Compound & Space group & Functional & Cell volume per atom [Å³/atom] \\
\hline
Re4S3Se3Te2 & Pm & PBE+D3(BJ) & 19.9 \\